Simulation summary

| Crystal | Space group | Theory | Net magnetic moment [μB per atom] |
|---|---|---|---|
| KCuUTe$_3$ | Cmcm | r2SCAN+rVV10 | 0.0 |
| Nb$_8$O$_3$(PO$_4$)(P$_2$O$_7$)$_7$ | P1 | DFT (r2SCAN) | 0.0 |